Computed values

crystal & symmetry & functional & relative total energy (I4/mcm phase taken as zero) [meV per atom] \\
\hline
SrHfO3 & Pnma & PET-OMat-S (machine-learned potential) & -5.73 \\